Computed values

ferroelectric o-phase (Pca21) Hf₀.₅Zr₀.₅O₂ (111) layer between two grounded Ru (0001) contacts, 6 cation planes thick, ordered alloy, hcp Ru strained to fit the film, abrupt single-domain model, polarization counted from cubic fluorite, with Nb in place of the metal of the electrode's first plane at its top interface, polarized away from the top interface, at the interface that the polarization points toward by r2SCAN+rVV10 (remark: not checked against measurements) → areal density of contacts from the film's O to the electrode's Ru 6.6 per nm², shortest length of contacts from the film's O to the electrode's Ru 2.03 Å, mean length of contacts from the film's O to the electrode's Ru 2.09 Å, areal density of contacts from the film's Zr to the electrode's Ru 17.7 per nm², shortest length of contacts from the film's Zr to the electrode's Ru 2.92 Å, mean length of contacts from the film's Zr to the electrode's Ru 3.37 Å